Simulation summary

## amorphous InGaZnO4 of low density (5.53 g/cm³), O atom (bonded to 2 Ga and 1 Zn; 2.98 Å from the defect) at interstitial H (charge -1; as a hydroxyl; nearest metals Zn at 2.4 Å, Zn at 2.5 Å, Zn at 2.6 Å, In at 3.3 Å and Ga at 3.4 Å)
r²SCAN results
remark: not checked against measurements; a learned potential made the glass; it may ionize in a larger cell; metals trap two of the electrons, and in HSE06 such forms are almost never as stable as charge +1; includes a lasting rearrangement of the glass; without the cell's charged background, about 0.2 eV higher per unit of positive charge; with the core hole its sign may differ
ΔE<sub>B</sub>(O 1s, initial state) with respect to the pristine-film O average: 0.40 eV
change in the atom's initial-state O 1s binding energy on introducing the defect: -0.01 eV